First-principles data

1. amorphous indium zinc oxide with an atomic In:Zn ratio of 1:5, O atom (bonded to 2 In and 2 Zn; 3.19 Å from the defect) at an O vacancy (charge 0; the missing O was bonded to 3 In and 2 Zn; nearest metals In at 1.5 Å, Zn at 2.2 Å, Zn at 2.3 Å, In at 2.6 Å and In at 2.6 Å): r²SCAN (remark: not checked against measurements; a learned potential made the glass; with the core hole its sign may differ) initial-state O 1s core-level binding energy shift relative to the O average in the defect-free film 0.54 eV, initial-state contribution to the O 1s binding energy shift, referenced to the same atom with no defect present 0.40 eV
2. amorphous indium gallium zinc oxide with an atomic ratio of In:Ga:Zn = 3:1:1, O atom (bonded to 4 In; 2.67 Å from the defect) at interstitial H (charge -1; as H on metal; nearest metals In at 1.9 Å, In at 2.1 Å, In at 2.9 Å, In at 3.2 Å and In at 3.7 Å): r²SCAN (remark: not checked against measurements; a learned potential made the glass; usually not the lowest form at this charge; includes a lasting rearrangement of the glass; without the cell's charged background, about 0.2 eV higher per unit of positive charge; with the core hole its sign may differ) initial-state O 1s core-level binding energy shift relative to the O average in the defect-free film -0.18 eV, initial-state contribution to the O 1s binding energy shift, referenced to the same atom with no defect present -0.19 eV
3. InGaZnO$_{4}$ (amorphous, quench rate = 270 K/ps), O atom (bonded to 1 In, 1 Ga and 2 Zn; 3.10 Å from the defect) at an O vacancy holding two H (charge 0; as two H on metals; the missing O was bonded to 1 In, 1 Ga and 2 Zn; nearest metals Ga at 1.9 Å, Zn at 2.1 Å, Zn at 3.1 Å, In at 3.3 Å and In at 3.4 Å): r²SCAN (remark: not checked against measurements; a learned potential made the glass; includes a lasting rearrangement of the glass; with the core hole its sign may differ) initial-state O 1s core-level binding energy shift relative to the O average in the defect-free film 0.41 eV, initial-state contribution to the O 1s binding energy shift, referenced to the same atom with no defect present 0.07 eV
4. amorphous gallium zinc oxide with an atomic Ga:Zn ratio of 1:2, O atom (bonded to 1 Ga and 3 Zn; 3.26 Å from the defect) at an O vacancy holding two H (charge +2; as one H on metal and a hydroxyl; the missing O was bonded to 2 Ga and 1 Zn; nearest metals Ga at 1.8 Å, Ga at 1.9 Å, Zn at 2.3 Å, Zn at 2.7 Å and Zn at 3.6 Å): r²SCAN (remark: not checked against measurements; a learned potential made the glass; without the cell's charged background, about 0.2 eV higher per unit of positive charge; with the core hole its sign may differ) initial-state O 1s core-level binding energy shift relative to the O average in the defect-free film 0.65 eV, initial-state contribution to the O 1s binding energy shift, referenced to the same atom with no defect present 0.24 eV
5. amorphous indium gallium oxide with an atomic In:Ga ratio of 1:1, O atom (bonded to 3 In and 1 Ga; 2.59 Å from the defect) at interstitial H (charge -1; as a hydroxyl; nearest metals Ga at 2.3 Å, In at 2.5 Å, In at 2.7 Å, In at 2.7 Å and In at 2.9 Å): r²SCAN (remark: not checked against measurements; a learned potential made the glass; metals trap two of the electrons, and in HSE06 such forms are almost never as stable as charge +1; without the cell's charged background, about 0.2 eV higher per unit of positive charge; with the core hole its sign may differ) initial-state O 1s core-level binding energy shift relative to the O average in the defect-free film -0.34 eV, initial-state contribution to the O 1s binding energy shift, referenced to the same atom with no defect present -0.07 eV
6. amorphous indium gallium zinc oxide with an atomic ratio of In:Ga:Zn = 3:1:2, O atom (bonded to 1 In and 3 Zn; 2.80 Å from the defect) at an O vacancy (charge +2; the missing O was bonded to 1 In, 1 Ga and 2 Zn; nearest metals Ga at 1.9 Å, In at 2.4 Å, Zn at 2.4 Å, Zn at 2.9 Å and Zn at 3.0 Å): r²SCAN (remark: not checked against measurements; a learned potential made the glass; includes a lasting rearrangement of the glass; without the cell's charged background, about 0.2 eV higher per unit of positive charge; with the core hole its sign may differ) initial-state O 1s core-level binding energy shift relative to the O average in the defect-free film 0.00 eV, initial-state contribution to the O 1s binding energy shift, referenced to the same atom with no defect present -0.31 eV
7. amorphous indium zinc oxide with an atomic In:Zn ratio of 1:3, O atom (bonded to 4 Zn; 3.08 Å from the defect) at interstitial H (charge -1; as a hydroxyl; nearest metals Zn at 2.3 Å, Zn at 2.4 Å, In at 2.7 Å, Zn at 2.7 Å and Zn at 2.8 Å): r²SCAN (remark: not checked against measurements; a learned potential made the glass; it may ionize in a larger cell; metals trap two of the electrons, and in HSE06 such forms are almost never as stable as charge +1; without the cell's charged background, about 0.2 eV higher per unit of positive charge; with the core hole its sign may differ) initial-state O 1s core-level binding energy shift relative to the O average in the defect-free film -0.60 eV, initial-state contribution to the O 1s binding energy shift, referenced to the same atom with no defect present -0.53 eV
8. amorphous indium gallium zinc oxide with an atomic ratio of In:Ga:Zn = 2:1:1, O atom (bonded to 2 In and 2 Zn; 3.64 Å from the defect) at an O vacancy holding one H (charge +1; as H on metal; the missing O was bonded to 4 In; nearest metals In at 2.0 Å, In at 2.3 Å, In at 2.5 Å, In at 2.7 Å and In at 3.6 Å): r²SCAN (remark: not checked against measurements; a learned potential made the glass; without the cell's charged background, about 0.2 eV higher per unit of positive charge; with the core hole its sign may differ) initial-state O 1s core-level binding energy shift relative to the O average in the defect-free film 0.26 eV, initial-state contribution to the O 1s binding energy shift, referenced to the same atom with no defect present 0.06 eV